First-principles data

[BLYP] VNbC2 in R-3m, (10-10) surface, 4.4 Å film: vacuum work function = 3.89 eV
[r²SCAN] TiW2 in C2/m, (100) surface, 3.9 Å film: vacuum work function = 3.86 eV
[DFT-LDA] rock-salt ZrC(001) slab in Fm-3m, t_film = 11.7 Å: vacuum work function = 4.54 eV; vs experimental value: ZrC (Fm-3m): work function 3.8 eV
[DFT-LDA] CaF2-type CoSi2(111) slab, t_film = 18.6 Å: vacuum work function = 5.29 eV; vs experimental value: CoSi2 (Fm-3m): work function 4.4 eV
[GGA-PBE] orthorhombic CuS(001) slab in Cmcm, t_film = 5.3 Å: vacuum work function = 5.29 eV
[GGA-PBEsol] orthorhombic NiSi(010) slab in Pmmn, t_film = 6.5 Å: vacuum work function = 4.90 eV; vs experimental value: NiSi (Pnma): work function 4.84 eV (approximate value)
[GGA-PBEsol] cubic Cr(110) slab in Im-3m, t_film = 4.0 Å (remark: doubtful): vacuum work function = 4.73 eV; vs experimental value: Cr (Im-3m): work function 4.5 eV (approximate)
[GGA-PBE] orthorhombic PbSiO4(100) slab in Pmn2_1, t_film = 9.0 Å: vacuum work function = 6.68 eV
[GGA-PBEsol] Mo2S3Se, P_S center (site 2 of 3) in a sheet, 5.56% P doping (remark: doubtful): vacuum work function = 5.67 eV
[DFT-LDA] hexagonal NiSe(10-10) slab in P6_3/mmc, t_film = 9.5 Å: vacuum work function = 5.16 eV
[GGA-PBE] PtSe2, Sb_Se center in a sheet, 4.17% Sb doping (remark: doubtful): vacuum work function = 5.39 eV
[GGA-PBE] eta-Sn4Au(001) slab in Ccce, t_film = 9.8 Å: vacuum work function = 4.31 eV
[DFT-LDA] cubic AlRu(001) slab in P2_13, t_film = 4.8 Å: vacuum work function = 4.55 eV
[DFT-LDA] SnSb2Se2Te2 in R3m, sheet, 2 layers (remark: doubtful): vacuum work function = 4.47 eV
[RPBE+D3] anti-ThCr2Si2-type BiLa2O2(100) slab, t_film = 6.1 Å: vacuum work function = 2.64 eV
[GGA-PBE] monoclinic MoTaO4 in Pm, 2D slab, N = 2 layers: vacuum work function = 7.25 eV
[GGA-PBE] tetragonal Mn2BaSb2(101) slab in I4/mmm, t_film = 8.4 Å (remark: not the ground state; doubtful): vacuum work function = 3.17 eV
[GGA-PBE] monoclinic Al4Ti(110) slab in C2/m, t_film = 9.0 Å: vacuum work function = 4.18 eV
[GGA-PBEsol] monoclinic Al2AsSb(010) slab in Cm, t_film = 5.3 Å: vacuum work function = 4.16 eV
[GGA-PBE] hexagonal TaSiC2(10-10) slab in P6_3mc, t_film = 11.1 Å: vacuum work function = 4.02 eV
[DFT-LDA] Ag, film with its surfaces parallel to the (001) planes, with a thickness of about 12 Å: vacuum work function = 4.67 eV
[AM05] Th2S3-type Ti2O3 in Pnma, (001) surface, 12.3 Å film: vacuum work function = 3.19 eV; vs experimental value: Ti2O3 (R-3c): work function 3.9 eV (single crystal, (10-12) face, UHV cleaved)
[GGA-PBE] MnP-type PtGe in Pnma, (100) surface, 11.5 Å film: vacuum work function = 4.84 eV
[GGA-PBE] hexagonal AgCo(11-20) slab in P-6m2, t_film = 4.1 Å: vacuum work function = 4.37 eV